r²SCAN+rVV10 shifted to the HSE06 gap gives UTl5S5 [No. 12] a refractive index at long wavelengths of 2.83, an electronic permittivity of 8.01, a refractive index at 589 nm of 3.24, a birefringence at long wavelengths of 0.150, a birefringence at 589 nm of 0.215 and an onset of direct absorption at 1 per μm of 2.29 eV.

r²SCAN+rVV10 predicts that TlSrO$_2$Br [P2$_1$/m] has an electrons per atom (filled shells, Tl 6s) of 0.9, a band centre from the valence band top (filled shells, Tl 6s) of -4.87 eV, an electrons per atom (filled shells, Tl 6p) of 0.7, a band centre from the valence band top (filled shells, Tl 6p) of -2.32 eV, an electrons per atom (filled shells, Br 4p) of 5.6 and a band centre from the valence band top (filled shells, Br 4p) of -1.53 eV.

DFT (r2SCAN) gives Fe3Rh2Ir3 [Pmmm] a mean Bader charge (Fe) of 0.73 e, a mean Bader charge (Rh) of -0.30 e and a mean Bader charge (Ir) of -0.53 e.

r²SCAN+U predicts that La$_3$CoGa$_2$O$_9$ [P$\bar{3}$m1] has a calculated least direct gap of 2.79 eV.